DFT results

monoclinic HfO2 (P21/c), Nb on Hf's site next to Zr on Hf's site, charge 0, spin 1/2, about C1 symmetry, nucleus: Hf with 7 O at 2.04 to 2.24 Å, 3.41 Å from the atom with the most spin / r2SCAN on HSE06 geometries / spin density integrated over the atom's Voronoi cell: 0.008 electrons